First-principles data

SiOCH model surface of methylated a-SiO2 (2.8 Si-CH3/nm², 1.4 OH/nm²), reaction OH* + triazole → C2H2N3* + H2O (triazole = 1,2,4-triazole), surface cell area 1.45 nm², p = 10 Pa / transition-state theory on HSE06-D3(BJ)//r2SCAN+rVV10 (remark: r2SCAN+rVV10 missed its lab check on sticking probabilities; one patch of a glass that a learned potential made; the slab may have a lower form) / log10 of the net rate per site in s⁻¹ at 150 °C, ignoring competing reactions: -7.7 / log10 of the net rate per site in s⁻¹ at 250 °C, ignoring competing reactions: -6.4 / log10 of the net rate per site in s⁻¹ at 350 °C, ignoring competing reactions: -5.5 / log10 of the net rate per site in s⁻¹ at 450 °C, ignoring competing reactions: -4.9
amorphous HfO2 with 6.7 OH per nm², reaction O-H* + SiPh(OMe)3 → O-SiPh(OMe)2* + MeOH (SiPh(OMe)3 = trimethoxy(phenyl)silane), 1.19 nm² cell, gas at 10 Pa / transition-state theory on optB88-vdW//r2SCAN+rVV10 (remark: r2SCAN+rVV10 missed its lab check on sticking probabilities; includes a surface proton's move; one patch of a glass that a learned potential made; the saddle covers only part of the step) / log10 of the net rate per site in s⁻¹ at 150 °C, ignoring competing reactions: 4.2 / log10 of the net rate per site in s⁻¹ at 250 °C, ignoring competing reactions: 4.1 / log10 of the net rate per site in s⁻¹ at 350 °C, ignoring competing reactions: 3.1 / log10 of the net rate per site in s⁻¹ at 450 °C, ignoring competing reactions: 2.1
clean Ru(0001) surface, reaction HfCp(NMe2)3 → C11H22HfN3* + H* (by C-H scission; HfCp(NMe2)3 = (cyclopentadienyl)tris(dimethylamido)hafnium) at a full inhibitor layer of methanesulfonic acid (bound by MeSO3H → CH3SO3* + ½ H2; 5.7 per nm²), surface cell area 1.57 nm², p = 10 Pa / transition-state theory on r2SCAN+rVV10 (remark: not checked against measurements; a higher saddle may lie on the way; a product has no bond to the surface, and might desorb; an inhibitor lifts off the surface, over an unknown barrier; assumes that the H is carried off; includes a rearrangement of the surface; the inhibitors move aside, over an unknown barrier; with estimated vibrations) / log10 of the net rate per site in s⁻¹ at 150 °C, ignoring competing reactions: -13.3 / log10 of the net rate per site in s⁻¹ at 250 °C, ignoring competing reactions: -12.1 / log10 of the net rate per site in s⁻¹ at 350 °C, ignoring competing reactions: -11.3
β-phase Si3N4(0001) covered by 6.0 OH and 6.0 NH per nm², reaction Mo(cht)(CO)3 → Mo(cht)(CO)2* + CO (Mo(cht)(CO)3 = tricarbonyl(cycloheptatriene)molybdenum), surface cell area 1.50 nm², p = 10 Pa / transition-state theory on ωB97M-V//r2SCAN+rVV10 (remark: r2SCAN+rVV10 missed its lab check on sticking probabilities; a higher saddle may lie on the way; the slab has a lower form) / log10 of the net rate per site in s⁻¹ at 150 °C, ignoring competing reactions: -9.7 / log10 of the net rate per site in s⁻¹ at 250 °C, ignoring competing reactions: -8.2 / log10 of the net rate per site in s⁻¹ at 350 °C, ignoring competing reactions: -7.1 / log10 of the net rate per site in s⁻¹ at 450 °C, ignoring competing reactions: -6.3
non-crystalline Al2O3 with 7.2 OH nm⁻², on which O-H* + MoOCl4 → O-MoOCl3* + HCl has taken place, reaction MoOCl3* + H2 → MoHCl3(OH)*, surface cell area 1.11 nm², p = 10 Pa / transition-state theory on rev-vdW-DF2//r2SCAN+rVV10 (remark: not checked against measurements; one patch of a glass that a learned potential made; the product can fall back, so it assumes a further step that takes 1 s; the slab has a lower form; with estimated vibrations) / log10 of the net rate per site in s⁻¹ at 150 °C, ignoring competing reactions: -18.7 / log10 of the net rate per site in s⁻¹ at 250 °C, ignoring competing reactions: -15.9 / log10 of the net rate per site in s⁻¹ at 350 °C, ignoring competing reactions: -15.2 / log10 of the net rate per site in s⁻¹ at 450 °C, ignoring competing reactions: -14.7
disordered RuO2 layer on Ru(0001), with 3.8 OH per nm² (a model of ruthenium's native oxide), reaction O-H* + SiMe3(NMe2) → O-SiMe3* + HNMe2 (SiMe3(NMe2) = (dimethylamino)trimethylsilane), 1.57 nm² cell, gas at 10 Pa / transition-state theory on optB88-vdW//r2SCAN+rVV10 (remark: r2SCAN+rVV10 missed its lab check on sticking probabilities; a structure isn't fully relaxed; includes a change of the surface's moments; includes a rearrangement of the surface; its electronic state is in doubt; one patch of a glass that a learned potential made; other bonds change too; with estimated vibrations) / log10 of the net rate per site in s⁻¹ at 150 °C, ignoring competing reactions: 3.9 / log10 of the net rate per site in s⁻¹ at 250 °C, ignoring competing reactions: 3.6 / log10 of the net rate per site in s⁻¹ at 350 °C, ignoring competing reactions: 3.0 / log10 of the net rate per site in s⁻¹ at 450 °C, ignoring competing reactions: 2.6
bare W(110), reaction [C2H3N3]* + Mo(CO)6 → [C2H3N3]Mo(CO)5* + CO at a full inhibitor layer of 1,2,4-triazole (bound by triazole → C2H3N3*; 2.7 per nm²), 1.48 nm² cell, gas at 10 Pa / transition-state theory on r2SCAN+rVV10 (remark: not checked against measurements; with estimated vibrations) / log10 of the net rate per site in s⁻¹ at 150 °C, ignoring competing reactions: 4.2 / log10 of the net rate per site in s⁻¹ at 250 °C, ignoring competing reactions: 2.3 / log10 of the net rate per site in s⁻¹ at 350 °C, ignoring competing reactions: 2.2
bare Cu(111), reaction [C6H5N]H* + Hf(NO3)4 → [C6H5N]Hf(NO3)3* + HNO3 at a full inhibitor layer of aniline (bound by aniline → C6H6N* + ½ H2; 5.4 per nm²), 1.48 nm² cell, gas at 10 Pa / transition-state theory on rev-vdW-DF2//r2SCAN+rVV10 (remark: not checked against measurements; a lower path may exist; from a constrained structure, not a true saddle; the final products' energy is unknown; with estimated vibrations) / log10 of the net rate per site in s⁻¹ at 150 °C, ignoring competing reactions: -91.4 / log10 of the net rate per site in s⁻¹ at 250 °C, ignoring competing reactions: -74.1 / log10 of the net rate per site in s⁻¹ at 350 °C, ignoring competing reactions: -62.3
H-terminated Si(110) (one H per top-layer Si atom), reaction Si-H* + SiMe3(NMe2) → Si-NMe2* + SiHMe3 (SiMe3(NMe2) = (dimethylamino)trimethylsilane), surface cell area 1.25 nm², p = 10 Pa / transition-state theory on ωB97M-V//r2SCAN+rVV10 (remark: r2SCAN+rVV10 missed its lab check on sticking probabilities; with estimated vibrations) / log10 of the net rate per site in s⁻¹ at 150 °C, ignoring competing reactions: -26.7 / log10 of the net rate per site in s⁻¹ at 250 °C, ignoring competing reactions: -22.1 / log10 of the net rate per site in s⁻¹ at 350 °C, ignoring competing reactions: -19.0 / log10 of the net rate per site in s⁻¹ at 450 °C, ignoring competing reactions: -16.7
pristine TiN(100), reaction [C4H9O3P]H* + MoCl5 → [C4H9O3P]MoCl4* + HCl at a full inhibitor layer of butylphosphonic acid (bound by BuPO3H2 → PC4H10O3* + ½ H2; 5.6 per nm²), surface cell area 1.78 nm², p = 10 Pa / transition-state theory on optB88-vdW//r2SCAN+rVV10 (remark: not checked against measurements; from a constrained structure, not a true saddle; the adsorbed precursor is ionized, so this holds only at about one per cell; the final products' energy is unknown; with estimated vibrations) / log10 of the net rate per site in s⁻¹ at 250 °C, ignoring competing reactions: -52.7 / log10 of the net rate per site in s⁻¹ at 400 °C, ignoring competing reactions: -41.5 / log10 of the net rate per site in s⁻¹ at 550 °C, ignoring competing reactions: -34.3